| Crystal | Case | Theory | Remark | Result |
|---|---|---|---|---|
| the reaction Si2H6* → SiH3SiH2* + H* on Mo(110) precovered with 8.9 Cl per nm² | 1.12 nm² cell | r2SCAN+rVV10//rev-vdW-DF2 | the same calculation in rev-vdW-DF2 missed its lab check on clean surfaces' barriers; the layer rearranges into a higher form than its reference, and a lower one may exist; an adsorbed state may be short-lived; the barrier may be far too high, as the top wasn't joined to the reactant; getting through the layer probably has a higher barrier; no saddle, as the path falls straight to the products | maximum energy along the proposed path relative to the separately adsorbed products 0.49 eV |
| reaction NiCl* → Ni* + Cl* on Al/Ni-terminated NiAl(110) precovered with 7.5 AlCl per nm² | in-plane cell area 0.94 nm² | RPBE//rev-vdW-DF2 | the layer rearranges into a higher form than its reference, and a lower one may exist; an adsorbed state may be short-lived; the barrier may be far too high, as the top wasn't joined to the reactant; no saddle, as the path falls straight to the products | maximum energy along the proposed path relative to the separately adsorbed products 1.11 eV |
| dissociation of adsorbed O<sub>3</sub> into adsorbed O<sub>2</sub> and O on O-precovered Ru(0001) (5.9 O atoms per nm²) | in-plane cell area 1.02 nm² | RPBE//rev-vdW-DF2 | no saddle, as the path falls straight to the products; a reactant or product has no intact minimum | maximum energy along the proposed path relative to the separately adsorbed products 2.30 eV; maximum energy along the proposed reaction path, relative to the gas-phase reactant -2.12 eV |
| the reaction CuCl* → Cu* + Cl* on Al-terminated θ-CuAl2(001) precovered with 4.1 CH3 per nm² | 1.46 nm² cell | RPBE//rev-vdW-DF2 | the surface itself rearranges; an adsorbed atom has sunk below the surface; no saddle, as the path falls straight to the products | maximum energy along the proposed path relative to the separately adsorbed products 0.70 eV |
| bond-breaking step O<sub>3</sub>* → O<sub>2</sub>* + O* on chlorine-precovered rhodium (111), 4.0 Cl nm⁻² | in-plane cell area 1.01 nm² | rev-vdW-DF2 | this method missed its lab check on clean surfaces' barriers; a stray imaginary mode, so a lower structure may lie near; no saddle was found on the path | maximum energy along the proposed path relative to the separately adsorbed products 2.38 eV; maximum energy along the proposed reaction path, relative to the gas-phase reactant -2.36 eV |
| SiH<sub>4</sub>(ads) → SiH<sub>3</sub>(ads) + H(ads) on C54 TiSi<sub>2</sub>(111) (Si termination, N(CH<sub>3</sub>)<sub>2</sub> precoverage 3.7 nm⁻²) | in-plane cell area 1.36 nm² | RPBE//rev-vdW-DF2 | the barrier may be far too high, as the top wasn't joined to the reactant; no saddle, as the path falls straight to the products | maximum energy along the proposed path relative to the separately adsorbed products 0.88 eV; maximum energy along the proposed reaction path, relative to the gas-phase reactant 1.28 eV |
| Ni(CO)<sub>4</sub>_ads → Ni(CO)<sub>3</sub>_ads + CO_ads on the Ni/Si-terminated (111) face of NiSi (areal density of preadsorbed Si = 5.2 nm⁻²) | in-plane cell area 1.16 nm² | RPBE//rev-vdW-DF2 | the barrier may be far too high, as the top wasn't joined to the reactant; no saddle, as the path falls straight to the products; the top lies below the separated reactants or products | maximum energy along the proposed path relative to the separately adsorbed products 0.84 eV; maximum energy along the proposed reaction path, relative to the gas-phase reactant 0.64 eV |
| reaction O2* → 2 O* on Al-terminated RuAl(100) precovered with 16.7 O per nm² | in-plane cell area 1.07 nm² | r2SCAN+rVV10//rev-vdW-DF2 | the same calculation in rev-vdW-DF2 missed its lab check on clean surfaces' barriers; the surface itself rearranges; the layer rearranges into a lower form than its reference; the layer has a lower arrangement that the search missed; the barrier may be too high, as the path starts above the reactants' lowest state; counts from the reactant's rearranged layer; the top may be too high, as its layer is in a higher form than the reactant's; no saddle was found on the path | maximum energy along the proposed path relative to the separately adsorbed products 8.85 eV |